Calculated properties

tetragonal Co<sub>2</sub>Ni intermetallic (space group I4/mmm, #139), (110) surface, d<sub>slab</sub> = 5.2 Å; GGA-PBEsol; work function Φ: 4.93 eV
hexagonal Ti<sub>2</sub>CSb(10-10) slab (space group P6<sub>3</sub>/mmc, #194), d<sub>slab</sub> = 13.9 Å; HSE; work function Φ: 3.24 eV
MgB2, (10-11) film, about 11 Å thick; r²SCAN; work function Φ: 3.50 eV
trigonal In<sub>2</sub>GaAs<sub>2</sub>Sb(10-10) slab (space group P-3m1, #164), d<sub>slab</sub> = 10.2 Å; GGA-PBEsol; work function Φ: 4.05 eV
tetragonal HfPd<sub>4</sub>In<sub>3</sub> intermetallic (space group I4/mmm, #139), (100) surface, d<sub>slab</sub> = 9.3 Å; HSE; work function Φ: 4.52 eV
trigonal zirconium niobium aluminum carbide (ZrNb<sub>3</sub>Al<sub>2</sub>C<sub>2</sub>) (space group P3m1, #156), (11-20) surface, d<sub>slab</sub> = 6.3 Å; r²SCAN; work function Φ: 3.30 eV
tetragonal Y<sub>5</sub>ScAl<sub>4</sub> intermetallic (space group P4/mmm, #123), (110) surface, d<sub>slab</sub> = 7.5 Å; r2SCAN+SOC; work function Φ: 3.52 eV
ordered ScSbSe<sub>1.5</sub>Te<sub>1.5</sub>, Pb replacing Sb (Pb<sub>Sb</sub>) (3-fold site) in a sheet, 25% Pb doping; LAK (remark: doubtful); work function Φ: 5.09 eV
hexagonal ruthenium oxide (RuO<sub>3</sub>) (space group P6<sub>3</sub>22, #182), (11-20) surface, d<sub>slab</sub> = 11.8 Å; TM; work function Φ: 6.53 eV
ScFeAl2 (space group P4/mmm), (110) surface, 8.3 Å film; r²SCAN; work function Φ: 3.74 eV
orthorhombic zinc phosphide (ZnP<sub>2</sub>) (space group Pna2<sub>1</sub>, #33), (010) surface, d<sub>slab</sub> = 7.6 Å; HSE (remark: doubtful); work function Φ: 5.33 eV
NbNi3 (space group Pmmn), (001) surface, 4.5 Å film; GGA-PBEsol; work function Φ: 4.25 eV
Co3CuAl2 (space group P4mm), (110) surface, 3.9 Å film; GGA-PBEsol; work function Φ: 4.52 eV
hexagonal TeAsCl (space group P6<sub>3</sub>mc, #186), two-dimensional (2D) nanosheet, 3-layer-thick film; r2SCAN+rVV10 (remark: doubtful); work function Φ: 7.27 eV
tetragonal Ru<sub>2</sub>AuAl<sub>3</sub> intermetallic (space group P4/mmm, #123), (110) surface, d<sub>slab</sub> = 10.9 Å; r²SCAN; work function Φ: 4.79 eV
FeAl5 (space group Pmma), (001) surface, 20.8 Å film; GGA-PBEsol; work function Φ: 4.34 eV
hexagonal chromium palladium phosphide (CrPdP) (space group P-62m, #189), (10-10) surface, d<sub>slab</sub> = 16.4 Å; r²SCAN; work function Φ: 4.36 eV
hexagonal Ru<sub>3</sub>Ni intermetallic (space group P-6m2, #187), (11-20) surface, d<sub>slab</sub> = 4.0 Å; HSE; work function Φ: 4.37 eV
tetragonal MgIr<sub>8</sub> intermetallic (space group I4/mmm, #139), (110) surface, d<sub>slab</sub> = 11.5 Å; HSEsol; work function Φ: 5.57 eV
tetragonal Mg<sub>2</sub>PdSn<sub>2</sub> intermetallic (space group I4<sub>1</sub>/amd, #141), (001) surface, d<sub>slab</sub> = 9.8 Å; vdW-DF2; work function Φ: 3.73 eV
hexagonal magnesium nickel indium germanide (Mg<sub>3</sub>NiIn<sub>3</sub>Ge<sub>2</sub>) (space group P-62m, #189), (10-10) surface, d<sub>slab</sub> = 18.8 Å; GGA-PBEsol; work function Φ: 4.00 eV
rhombohedral Ba<sub>2</sub>PtNi intermetallic (space group R3m, #160), (11-20) surface, d<sub>slab</sub> = 6.5 Å; HSE (remark: doubtful); work function Φ: 2.40 eV
hexagonal CrRu<sub>3</sub> intermetallic (space group P6<sub>3</sub>/mmc, #194), (0001) surface, d<sub>slab</sub> = 6.3 Å; LDA+SOC (remark: doubtful); work function Φ: 5.16 eV
tetragonal barium gold silver germanide (BaAuAgGe<sub>2</sub>) (space group I-4m2, #119), (100) surface, d<sub>slab</sub> = 4.6 Å; GGA-PBEsol; work function Φ: 3.36 eV